crystal & system & theory & remark & result \\
\hline
AlN(0001) with a 3:4 ratio of adsorbed F to top-layer Al & surface Al atom (bonded to 3 N and F; 1.8 Å below the adsorbate-free surface's top heavy atom) beside intact adsorbed HNMe2, surface coverage 1.00 nm⁻² & HSE06 ΔSCF on r2SCAN+rVV10 geometries & its lab check passed, but had no case like this; the slab has an unscreened polarization field; the slab's own field lowers the top's lines by roughly 0.55 eV against the substrate's; a bond of the surface opens & core-level Al 2p3/2 binding-energy shift (relative to the substrate's own line) 0.85 eV \\
bare amorphous Al2O3 & surface Al atom (bonded to 5 O; 3.0 Å below the adsorbate-free surface's top heavy atom) beside reacted InMe3 (split into C2H6In (on O) and CH3 (on Al)), coverage 0.90 per nm² & PBEsol ΔSCF on r2SCAN+rVV10 geometries & its lab check passed, but had no case like this; one small patch, and a learned potential made the glass; other products may be lower & core-level Al 2p3/2 binding-energy shift (relative to the substrate's own line) 0.01 eV \\
bare Cu(111) & Al atom (bonded to 4 Cl) of intact adsorbed Al2Cl6, coverage 1.14 per nm² & RPBE ΔSCF on r2SCAN+rVV10 geometries & not checked against measurements; partly dissociated, with a bond stretched by over 18%; at best metastable, as a reacted form is lower & core-level Al 2p3/2 binding-energy shift (relative to Al bonded to 4 Cl in gaseous Al2Cl6, after adding the adsorbate-free surface's work function) -2.53 eV \\
pristine Cu2O(111) & Al atom (in CH3AlCl; bonded to C and Cl, and to 2 O of the surface) of reacted AlMe2Cl (split into CH3AlCl (on Cu and O) and CH3O (with O from the slab, with no bond to the surface)), surface coverage 0.81 nm⁻² & HSE06 ΔSCF on r2SCAN+rVV10 geometries & not checked against measurements; another termination may be more stable; the surface is metastable, as it has a lower form; other products may be lower & core-level Al 2p3/2 binding-energy shift (relative to Al bonded to 2 C and Cl in gaseous AlMe2Cl) -1.02 eV \\
clean (010)-oriented NiSi surface (Pnma convention, b shorter than a and c) & Al atom (bonded to 2 C, and to Si of the surface) of intact adsorbed AlHMe2, surface coverage 0.89 nm⁻² & PBEsol ΔSCF on r2SCAN+rVV10 geometries & not checked against measurements; the thin slab distorts; the surface is metastable, as it has a lower form; partly dissociated, with a bond stretched by over 18%; at best metastable, as a reacted form is lower & core-level Al 2p3/2 binding-energy shift (relative to Al bonded to H and 2 C in gaseous AlHMe2, after adding the adsorbate-free surface's work function) -2.50 eV \\